Li2ThWN4 (Pc)
functional: DFT-r2SCAN
εs: 14.9

wurtsalt ZrZnN2 (#156)
functional: r2SCANh
computed energy band gap: 3.18 eV

CuAg2O4 (#14)
functional: DFT-HSE06
computed smallest valence-to-conduction band separation at the same k-point: 1.81 eV
mass per unit volume: 6.74 g/cm3
energy above the convex hull of competing phases: 221 meV atom⁻¹

SnSe (R3m), (01-12) surface
functional: r2SCAN+rVV10
surface energy γ: 0.32 J/m^2